First-principles data

ThMgZn2 (Fm-3m), pair: Mg Zn / PET-MAD scaled to r2SCAN, in a cluster expansion on structures that the potential relaxed and DFT didn't (remark: or higher) / temperature of complete disorder from a cluster expansion fitted to a machine-learned potential and scaled to DFT 4000 K